PBEsol predicts that single layer SiGeS₂ of SnS type (upper: Si and S, lower: Ge and S) (uniform polarization switching, lattice not relaxed along the path) (remark: not checked against measurements; the gap closes away from the polar form, so it's sensitive to the k-mesh) has a ferroelectric switching barrier of 547.35 meV per 4-atom cell.